rev-vdW-DF2//r2SCAN+rVV10 run on non-crystalline SiO₂ with 4.1 surface OH groups per square nanometer, dicarbonyl(cyclopentadienyl)(ethyl)ruthenium adsorbed on a full inhibitor layer of (dimethylamino)trimethylsilane (bound by SiMe3(NMe2) + H* → SiC3H9* + C2H7N; 2.8 per nm²), 1.45 nm² supercell (remark: not checked against measurements; one patch of a glass that a learned potential made; the slab has a lower form) finished: energy change on adsorption of the intact molecule (negative if bound) = -0.49 eV